DFT results

We ran GGA-PBEsol on TiWO5 (space group I4mm) (remark: doubtful) and found that its conduction-band effective mass is 0.37 m₀.

When cesium strontium chloride (space group Cm) (+0.75% [100] uniaxial strain) is calculated with GGA-PBEsol (remark: doubtful), the first-shell Cs bond distance (max.) is 4.347 Å.

We ran GGA-PBE on PbRuAs2 (space group R3m) (at 4 gigapascals) and found that its density of states within about 0.2 eV of the Fermi energy is 0.744 states/eV per atom and its avg. Fermi velocity v_F is 4.068 10⁵ m/s.

We ran r2SCAN meta-GGA on Li8GeO6 (space group P63cm) and found that its compression modulus is 82 GPa.